Computed values

Within r2SCAN ΔSCF on r2SCAN+rVV10 geometries, a Cu atom (in C5H12CuNO; bonded to O and N, and to 2 O of the surface) of the adsorbed product of the step O-H* + Cu(dmap)2 → O-Cu(dmap)* + Hdmap (dmap = 1-dimethylamino-2-propoxo) on α-cristobalite SiO2(101) with 4.9 single silanols per nm² (coverage 0.61 per nm²) (remark: not checked against measurements; the product may have lower forms; about the mean of a spin-split line; less sure for a transition metal in a compound) is found to have a core-level Cu 2p3/2 binding-energy shift (relative to Cu bonded to 2 O and 2 C in gaseous Cu(hfac)(vtms)) of 0.11 eV, an initial-state part of the Cu 2p3/2 shift (relative to Cu bonded to 2 O and 2 C in gaseous Cu(hfac)(vtms)) of 1.53 eV and a final-state (screening) part of the Cu 2p3/2 shift (relative to Cu bonded to 2 O and 2 C in gaseous Cu(hfac)(vtms)) of -1.42 eV.